Calculated properties

r²SCAN predicts that BaIrZnIn2 (P4/mmm) has a nearest neighbours (Ir–Zn) of 2.49 Å, a nearest neighbours (Ir–In) of 2.58 Å and a nearest neighbours (Ba–In) of 3.58 Å.
r²SCAN gives the Mg-Rh compound Mg7Rh3 (C2/m) a permittivity at 633 nm (ε1) of -1.1 and a permittivity at 633 nm (ε2) of 15.
r²SCAN predicts that the barium strontium copper germanide BaSrCuGe3 (Fmmm) has a nearest neighbours (Cu–Ge) of 2.39 Å, a nearest neighbours (Sr–Ge) of 3.40 Å and a nearest neighbours (Ba–Ge) of 3.44 Å.
r²SCAN+rVV10 gives the potassium strontium neptunium selenide K2SrNpSe4 (P2/m) a hole mass (along b) of 0.97 m_e, a hole mass (at 3° from the normal to the bc plane) of 4.6 m_e and a hole mass (at 3° from c) of 12 m_e.